DFT-r2SCAN gives Sr5Bi2OTe [P4/mmm] (on the lattice of Sr5Bi2OSe) a bulk elastic modulus of 46 GPa.
r2SCAN+rVV10 gives Mg2MnCl6 [C2/m] (spins alternating (001) planes) a calculated density of 2.646 g cm⁻³ and an average nearest-neighbour interatomic distance of 2.498 Å.
DFT-PBEsol gives Na2AlH5 [P4/mmm] a reciprocal of the direction-averaged inverse hole effective mass of 0.897 m0.
MGGAC predicts that HfPdFeGa [I-4m2] (+3.6% shear strain between [001] and [110]) has a DOS near EF (about ±0.4 eV) of 0.526 states/eV per atom and a largest local spin magnetic moment μ_spin of 1.915 μ_B.